First-principles data

1. bixbyite In2O3, Zn-Mg pair (Zn_In–Mg_In), charge -1, spin 1/2, on the In site with 6 O at a mean 2.18 Å and the In site with 6 O at a mean 2.19 Å, about C1 symmetry, nucleus: In with 6 O at 2.13 to 2.25 Å, 4.8 Å from the atom with the most spin: r2SCAN on HSE06 geometries (remark: this charge is never the stable one; the sign means little, as η is near 1) e²Qq/h of ¹¹⁵In 98.1 MHz